Calculated properties

We ran r2SCAN meta-GGA on IrSiP [Pmn21] and found that its net moment is 0.00 μB per atom. We ran r2SCAN+D4 on C2H4O2Se2 [P2_1, no. 4] and found that its net moment is 0.00 μB per atom.